First-principles data

Compound, Space group, Case, Functional, net spin moment [μB per atom]
CrGeO4, I41md, "(100) surface, 9.3 Å film", PBEsol, 0.33